{"compound": "LaYCu2Ga6", "space_group": "Amm2", "method": "HSE06", "bulk elastic modulus [GPa]": 85}
{"compound": "SrNiAu2", "space_group": "R3m", "method": "r2SCAN", "lowest zone-center optical phonon frequency (negative if imaginary) [cm⁻¹]": 65.00}
{"compound": "MgNbVO2F8", "space_group": "Cm", "method": "r2SCAN+D3(BJ)", "remark": "without LO-TO splitting", "highest Γ-point phonon frequency [cm⁻¹]": 1123}
{"compound": "silver mercury iodide (Ag2HgI4)", "space_group": "P-42m", "method": "PET-OMAD-S (machine-learned potential)", "heat of formation [eV/atom]": -0.37}
{"compound": "Mg2RuZn", "space_group": "Imm2", "method": "HSE06", "remark": "doubtful: it includes the strain energy of another functional's geometry", "heat of formation [eV/atom]": -0.09}
{"compound": "Ba2CuZn", "space_group": "R3m", "method": "r2SCAN", "remark": "without LO-TO splitting", "highest Γ-point phonon frequency [cm⁻¹]": 134}
{"compound": "LiCo2GaO4", "space_group": "I-42m", "method": "PBEsol+SOC", "net magnetic moment μ [μB per atom]": 0.00}
{"compound": "GaMoO4F", "space_group": "P4/nmm", "system": "at 8 GPa", "method": "r2SCAN", "remark": "without LO-TO splitting", "highest Γ-point phonon frequency [cm⁻¹]": 1035}